First-principles data

Calculations on a (10-10) slab of hexagonal barium aluminum oxide [P6_3] with r2SCAN meta-GGA yield an E_surf of 1.61 J/m2.
Calculations on Na2Co12P7 [P-6] with r2SCAN meta-GGA yield a net spin moment of 0.25 μB/atom.